Simulation summary

formula  system  method  Fe 3d share of the extra electron's orbital in the rearranged anion [%]  C 2p share of the extra electron's orbital in the rearranged anion [%]  C 2s share of the extra electron's orbital in the rearranged anion [%]  O 2p share of the extra electron's orbital in the rearranged anion [%]  share of the extra electron's orbital in the rearranged anion that lies outside the free atoms' occupied shells [%]  root-mean-square radius of the extra electron's orbital in the rearranged anion [Å]
gaseous Fe(dmbd)(CO)3  name: tricarbonyl(2,3-dimethylbutadiene)iron  ωB97M-V//ωB97X-D3(BJ)  62  17  9  5  5  1.5